DFT results

We ran r2SCAN meta-GGA on AgAs5Si3Zn (space group P1, #1) and found that its density is 4.79 g/cm3, its ΔE vs. competing phases is 52 meV/atom and its E_coh per atom is 3.39 eV/atom.
When BiCdPt2 (space group P-6m2, #187) is calculated with r2SCAN meta-GGA, the density is 13.82 g/cm3, the ΔE vs. competing phases is 41 meV/atom, the E_coh per atom is 3.98 eV/atom and the electronic density of states at the Fermi level N(EF) is 0.41 per eV per atom.